Computed values

Formula & Space group & Case & Method & Remark & Result \\
\hline
OH-terminated SiO$_{2}$(101) (α-cristobalite, single silanols, 4.9 OH nm⁻²) & - & etch step (*O)2SnF2 + HF(g) → (*O)SnF3···*OH (HF adding across the Sn-O back bond; once the site has reacted with 1 HF; Sn in place of the reacting Si atom; the site also has a dative bond to *OH), 1.63 nm² cell & transition-state theory on RPBE//r2SCAN+rVV10 & r2SCAN+rVV10 missed its lab check on barriers & log10 of the forward rate per vacant site (s⁻¹) from the gas at a reactant partial pressure of 1 Torr and 250 °C 1.7; log10 of the forward rate per vacant site (s⁻¹) from the gas at a reactant partial pressure of 1 Torr and 600 °C 2.0; log₁₀[k(25 °C)/s⁻¹] for reaction from the adsorbed complex 8.8 \\
gaseous ZrCpH & - & name: (cyclopentadienyl)hydridozirconium & ωB97M-V//ωB97X-D3(BJ) & - & Zr 4d weight in the hole orbital created by vertical ionization 51 %; Zr 5s weight in the hole orbital created by vertical ionization 43 %; root-mean-square (RMS) radius of the orbital from which the electron is removed in vertical ionization 1.8 Å \\
a-InGaZnO$_{4}$ & - & Zn atom (bonded to 4 O; 3.86 Å from the defect) at interstitial H (charge +1; as a hydroxyl; nearest metals In at 2.4 Å, In at 2.6 Å, Ga at 2.9 Å, In at 3.0 Å and Ga at 3.1 Å) & HSE06 on r2SCAN geometries & such values missed their lab check; a learned potential made the glass & ⁶⁷Zn NMR quadrupolar coupling parameter C_Q 16.7 MHz \\
rhenium arsenide (Re$_{3}$As$_{7}$) & #229 & r2SCAN structure & r2SCAN+SOC + Boltzmann transport with a constant mean free path & the same calculation in r2SCAN missed its lab check; the mean Hall coefficient's sign depends on the scattering that is assumed & Hall carrier concentration n$_{H}$ at 295 K (from the magnitude of the mean R$_{H}$) 0.888 ×10²² cm⁻³; ratio of Hall mobility to mean free path (in nm) at 295 K 1.07 cm² V⁻¹ s⁻¹ \\
pristine monoclinic HfO$_{2}$($\bar{1}$11) & - & C atom (bonded to 3 H and N, and to Hf of the surface) of intact adsorbed HfCp(NMe2)3, coverage 0.76 per nm² & r2SCAN+rVV10 & - & min. C-H bond distance 1.09 Å; distance from C to its farthest bonded H neighbor 1.11 Å; C-N bond distance 1.46 Å; d(C–Hf_surf) 2.79 Å; vertical distance above the highest heavy atom of the adsorbate-free surface 1.1 Å \\
asymmetric 33.6° grain boundary (-2 -13 5)/(-3 -3 2) (Σ33) in bcc Mo & - & - & r2SCAN & - & interfacial excess volume per unit area 0.24 Å; shortest molybdenum-molybdenum distance 2.50 Å \\
elemental silicon (Si) & - & nearest-neighbor Pt$_{Si}$–H$_{i}$ pair, net spin 0 μB at charge +1 and 1 μB at charge 0 & HISS & one vibration describes it poorly; such barriers missed their lab check, and real ones can be far lower & Marcus barrier for electron capture in charge state +1 0.76 eV \\
(111) face of bare copper & - & ordered monolayer of the phosphonic acid C6H2F5O3P (R-PO(OH)2 → RPO3H* + ½ H2, R = pentafluorophenyl), 3.04 molecules per nm², 1 per cell & rev-vdW-DF2 & this kind of calculation missed its lab check; such changes were mostly too negative & ΔΦ -0.03 eV \\
SiO$_{2}$ on fully strained Si$_{0.75}$Ge$_{0.25}$(110) (a$_{∥}$ = a_Si) & - & Si dangling bond (backed by three Si, a centre of the Pb family) near the interface, 0.7 Å into the Si0.75Ge0.25 from interface 2, total charge 0, reaction: Si-H → bare Si + H in a nearby bond & HISS & one path at one site in one model; the same calculation in HSE06 missed its lab check & E$_{a}$ (forward) 3.04 eV; E$_{TS}$ − E$_{FS}$ 0.83 eV; energy change of the reaction (products minus reactants) 2.21 eV \\
RhCl(PF3)2(a) → RhCl(PF3)(a) + PF3(a) on silicon-precovered rhodium (111) at 10.2 Si nm⁻² & - & in-plane cell area 1.57 nm² & harmonic transition-state theory on r2SCAN+rVV10//rev-vdW-DF2 & the same calculation in rev-vdW-DF2 missed its lab check on clean surfaces' barriers; an adsorbed state may be short-lived; it may split as it lands; the surface itself rearranges; only an estimate, as no saddle converged; the slab's lower magnetic state isn't used; may be too fast, as any rise to the separated fragments isn't counted & log₁₀ of the forward rate constant k$_{f}$ (s⁻¹) at 200 °C 6.1; log₁₀ of the forward rate constant k$_{f}$ (s⁻¹) at 300 °C 7.1; log₁₀ of the forward rate constant k$_{f}$ (s⁻¹) at 400 °C 7.9 \\
Cl-terminated Si(001)-(2×1) & - & reaction GeH4(g) + Cl* → H* + GeH3Cl(g) (exchange with a surface group; the two bonds swap partners) at a surface Ge atom next to Ge, 2.36 nm² cell & transition-state theory on ωB97M-V//r2SCAN+rVV10 & not checked against measurements & log10 of the rate in s⁻¹ per unoccupied site for gas-phase reactant at 1 Torr crossing the barrier at 400 °C -7.1; log10 of the rate in s⁻¹ per unoccupied site for gas-phase reactant at 1 Torr crossing the barrier at 600 °C -4.8; log10 of the rate in s⁻¹ per unoccupied site for gas-phase reactant at 1 Torr crossing the barrier at 800 °C -3.3; log10 of the rate in s⁻¹ per unoccupied site for gas-phase reactant at 1 Torr crossing the barrier at 1000 °C -2.2 \\
amorphous indium gallium zinc oxide (In:Ga:Zn = 2:1:1 in atomic ratio) with interstitial oxygen & - & at a site where it rests at charge 0 as a peroxide ion, with O bonded to Ga at 2.09 Å, In at 2.29 Å, and O bonded to In at 2.18 Å, In at 2.19 Å, Fermi level at the conduction band minimum, against ½O2 & HISS & a learned potential made the glass; not checked against measurements, and a related check on crystals missed; one site in one model & ΔE$_{f}$ (charge 0) 0.90 eV; ΔE$_{f}$ (charge -2) -1.69 eV \\